{"formula": "gaseous Ti(MeCp)F3", "case": "name: trifluoro(methylcyclopentadienyl)titanium", "xc": "G0W0@ωB97X-D3(BJ)//ωB97X-D3(BJ)", "remark": "not checked against measurements", "ionisation energy of occupied level 7, counted from the highest, degenerate levels grouped [eV]": 14.1, "ionisation energy of occupied level 8, counted from the highest, degenerate levels grouped [eV]": 14.1, "ionisation energy of occupied level 9, counted from the highest, degenerate levels grouped [eV]": 14.3, "ionisation energy of occupied level 10, counted from the highest, degenerate levels grouped [eV]": 14.5, "ionisation energy of occupied level 11, counted from the highest, degenerate levels grouped [eV]": 14.7, "ionisation energy of occupied level 12, counted from the highest, degenerate levels grouped [eV]": 15.0}
{"formula": "gaseous GeCl2(OH)", "case": "name: dichloro(hydroxo)germanium", "xc": "G0W0@ωB97X-D3(BJ)//ωB97X-D3(BJ)", "remark": "not checked against measurements", "ionisation energy of occupied level 7, counted from the highest, degenerate levels grouped [eV]": 13.2, "ionisation energy of occupied level 8, counted from the highest, degenerate levels grouped [eV]": 13.3, "ionisation energy of occupied level 9, counted from the highest, degenerate levels grouped [eV]": 13.6, "ionisation energy of occupied level 10, counted from the highest, degenerate levels grouped [eV]": 13.9, "ionisation energy of occupied level 11, counted from the highest, degenerate levels grouped [eV]": 14.1, "ionisation energy of occupied level 12, counted from the highest, degenerate levels grouped [eV]": 14.5}
{"formula": "gaseous InHI", "case": "name: hydridoiodoindium", "xc": "G0W0@ωB97X-D3(BJ)//ωB97X-D3(BJ)", "remark": "not checked against measurements", "ionisation energy of occupied level 7, counted from the highest, degenerate levels grouped [eV]": 14.1, "ionisation energy of occupied level 8, counted from the highest, degenerate levels grouped [eV]": 20.6, "ionisation energy of occupied level 9, counted from the highest, degenerate levels grouped [eV]": 25.2}
{"formula": "gaseous InMe(CF3)", "case": "name: methyl(trifluoromethyl)indium", "xc": "G0W0@ωB97X-D3(BJ)//ωB97X-D3(BJ)", "remark": "not checked against measurements", "ionisation energy of occupied level 7, counted from the highest, degenerate levels grouped [eV]": 14.5, "ionisation energy of occupied level 8, counted from the highest, degenerate levels grouped [eV]": 14.5, "ionisation energy of occupied level 9, counted from the highest, degenerate levels grouped [eV]": 15.0, "ionisation energy of occupied level 10, counted from the highest, degenerate levels grouped [eV]": 16.1, "ionisation energy of occupied level 11, counted from the highest, degenerate levels grouped [eV]": 18.3, "ionisation energy of occupied level 12, counted from the highest, degenerate levels grouped [eV]": 19.2}
{"formula": "gaseous Ti(OiPr)", "case": "name: isopropoxotitanium", "xc": "G0W0@ωB97X-D3(BJ)//ωB97X-D3(BJ)", "remark": "not checked against measurements; a ground state's spin is unsure", "ionisation energy of occupied level 7, counted from the highest, degenerate levels grouped [eV]": 14.6, "ionisation energy of occupied level 8, counted from the highest, degenerate levels grouped [eV]": 15.2, "ionisation energy of occupied level 9, counted from the highest, degenerate levels grouped [eV]": 15.9, "ionisation energy of occupied level 10, counted from the highest, degenerate levels grouped [eV]": 19.0, "ionisation energy of occupied level 11, counted from the highest, degenerate levels grouped [eV]": 22.3, "ionisation energy of occupied level 12, counted from the highest, degenerate levels grouped [eV]": 24.1}
{"formula": "gaseous As(iPr)Cl2", "case": "name: dichloro(isopropyl)arsine", "xc": "G0W0@ωB97X-D3(BJ)//ωB97X-D3(BJ)", "ionisation energy of occupied level 7, counted from the highest, degenerate levels grouped [eV]": 13.9, "ionisation energy of occupied level 8, counted from the highest, degenerate levels grouped [eV]": 14.2, "ionisation energy of occupied level 9, counted from the highest, degenerate levels grouped [eV]": 14.8, "ionisation energy of occupied level 10, counted from the highest, degenerate levels grouped [eV]": 15.5, "ionisation energy of occupied level 11, counted from the highest, degenerate levels grouped [eV]": 16.1, "ionisation energy of occupied level 12, counted from the highest, degenerate levels grouped [eV]": 18.5}
{"formula": "gaseous Cu(CNMe)", "case": "name: (methyl isocyanide)copper", "xc": "G0W0@ωB97X-D3(BJ)//ωB97X-D3(BJ)", "remark": "not checked against measurements", "ionisation energy of occupied level 7, counted from the highest, degenerate levels grouped [eV]": 17.4, "ionisation energy of occupied level 8, counted from the highest, degenerate levels grouped [eV]": 19.5, "ionisation energy of occupied level 9, counted from the highest, degenerate levels grouped [eV]": 25.9, "ionisation energy of occupied level 10, counted from the highest, degenerate levels grouped [eV]": 31.0}
{"formula": "gaseous Ir(EtCp)2", "case": "name: bis(ethylcyclopentadienyl)iridium", "xc": "G0W0@ωB97X-D3(BJ)//ωB97X-D3(BJ)", "remark": "not checked against measurements", "ionisation energy of occupied level 7, counted from the highest, degenerate levels grouped [eV]": 8.1, "ionisation energy of occupied level 8, counted from the highest, degenerate levels grouped [eV]": 8.2, "ionisation energy of occupied level 9, counted from the highest, degenerate levels grouped [eV]": 8.4, "ionisation energy of occupied level 10, counted from the highest, degenerate levels grouped [eV]": 9.6, "ionisation energy of occupied level 11, counted from the highest, degenerate levels grouped [eV]": 10.2, "ionisation energy of occupied level 12, counted from the highest, degenerate levels grouped [eV]": 10.4}
{"formula": "gaseous V(vinyl)4", "case": "name: tetravinylvanadium", "xc": "G0W0@ωB97X-D3(BJ)//ωB97X-D3(BJ)", "remark": "not checked against measurements", "ionisation energy of occupied level 7, counted from the highest, degenerate levels grouped [eV]": 10.4, "ionisation energy of occupied level 8, counted from the highest, degenerate levels grouped [eV]": 10.4, "ionisation energy of occupied level 9, counted from the highest, degenerate levels grouped [eV]": 10.5, "ionisation energy of occupied level 10, counted from the highest, degenerate levels grouped [eV]": 13.7, "ionisation energy of occupied level 11, counted from the highest, degenerate levels grouped [eV]": 14.0, "ionisation energy of occupied level 12, counted from the highest, degenerate levels grouped [eV]": 15.4}
{"formula": "gaseous SiHCl3", "case": "name: trichlorosilane (TCS)", "xc": "G0W0@ωB97X-D3(BJ)//ωB97X-D3(BJ)", "remark": "not checked against measurements", "ionisation energy of occupied level 7, counted from the highest, degenerate levels grouped [eV]": 25.7, "ionisation energy of occupied level 8, counted from the highest, degenerate levels grouped [eV]": 26.7}
{"formula": "gaseous MoF5(NCO)", "case": "name: pentafluoro(isocyanato)molybdenum", "xc": "G0W0@ωB97X-D3(BJ)//ωB97X-D3(BJ)", "remark": "not checked against measurements", "ionisation energy of occupied level 7, counted from the highest, degenerate levels grouped [eV]": 17.8, "ionisation energy of occupied level 8, counted from the highest, degenerate levels grouped [eV]": 17.9, "ionisation energy of occupied level 9, counted from the highest, degenerate levels grouped [eV]": 18.1, "ionisation energy of occupied level 10, counted from the highest, degenerate levels grouped [eV]": 18.7, "ionisation energy of occupied level 11, counted from the highest, degenerate levels grouped [eV]": 19.0, "ionisation energy of occupied level 12, counted from the highest, degenerate levels grouped [eV]": 20.0}
{"formula": "gaseous SiH2(OMe2)", "case": "name: (dimethyl ether)dihydridosilicon", "xc": "G0W0@ωB97X-D3(BJ)//ωB97X-D3(BJ)", "ionisation energy of occupied level 7, counted from the highest, degenerate levels grouped [eV]": 15.5, "ionisation energy of occupied level 8, counted from the highest, degenerate levels grouped [eV]": 17.6, "ionisation energy of occupied level 9, counted from the highest, degenerate levels grouped [eV]": 17.7, "ionisation energy of occupied level 10, counted from the highest, degenerate levels grouped [eV]": 18.6}
{"formula": "gaseous FeI(CO)3", "case": "name: tricarbonyliodoiron", "xc": "G0W0@ωB97X-D3(BJ)//ωB97X-D3(BJ)", "remark": "not checked against measurements; a ground state's spin is unsure", "ionisation energy of occupied level 7, counted from the highest, degenerate levels grouped [eV]": 9.4, "ionisation energy of occupied level 8, counted from the highest, degenerate levels grouped [eV]": 9.6, "ionisation energy of occupied level 9, counted from the highest, degenerate levels grouped [eV]": 9.7, "ionisation energy of occupied level 10, counted from the highest, degenerate levels grouped [eV]": 9.8, "ionisation energy of occupied level 11, counted from the highest, degenerate levels grouped [eV]": 10.1, "ionisation energy of occupied level 12, counted from the highest, degenerate levels grouped [eV]": 10.2}
{"formula": "gaseous TaCl4(StBu)", "case": "name: (tert-butanethiolato)tetrachlorotantalum", "xc": "G0W0@ωB97X-D3(BJ)//ωB97X-D3(BJ)", "remark": "not checked against measurements", "ionisation energy of occupied level 7, counted from the highest, degenerate levels grouped [eV]": 12.6, "ionisation energy of occupied level 8, counted from the highest, degenerate levels grouped [eV]": 12.8, "ionisation energy of occupied level 9, counted from the highest, degenerate levels grouped [eV]": 13.2, "ionisation energy of occupied level 10, counted from the highest, degenerate levels grouped [eV]": 13.5, "ionisation energy of occupied level 11, counted from the highest, degenerate levels grouped [eV]": 13.6, "ionisation energy of occupied level 12, counted from the highest, degenerate levels grouped [eV]": 13.6}
{"formula": "gaseous P(OEt)3", "case": "name: triethoxyphosphine", "xc": "G0W0@ωB97X-D3(BJ)//ωB97X-D3(BJ)", "ionisation energy of occupied level 7, counted from the highest, degenerate levels grouped [eV]": 12.5, "ionisation energy of occupied level 8, counted from the highest, degenerate levels grouped [eV]": 13.4, "ionisation energy of occupied level 9, counted from the highest, degenerate levels grouped [eV]": 13.7, "ionisation energy of occupied level 10, counted from the highest, degenerate levels grouped [eV]": 13.9, "ionisation energy of occupied level 11, counted from the highest, degenerate levels grouped [eV]": 14.1, "ionisation energy of occupied level 12, counted from the highest, degenerate levels grouped [eV]": 14.3}
{"formula": "gaseous Hf(NEtMe)4", "case": "name: tetrakis(ethylmethylamido)hafnium (TEMAH)", "xc": "G0W0@ωB97X-D3(BJ)//ωB97X-D3(BJ)", "remark": "not checked against measurements", "ionisation energy of occupied level 7, counted from the highest, degenerate levels grouped [eV]": 12.6, "ionisation energy of occupied level 8, counted from the highest, degenerate levels grouped [eV]": 12.8, "ionisation energy of occupied level 9, counted from the highest, degenerate levels grouped [eV]": 13.2, "ionisation energy of occupied level 10, counted from the highest, degenerate levels grouped [eV]": 13.7, "ionisation energy of occupied level 11, counted from the highest, degenerate levels grouped [eV]": 14.2, "ionisation energy of occupied level 12, counted from the highest, degenerate levels grouped [eV]": 14.4}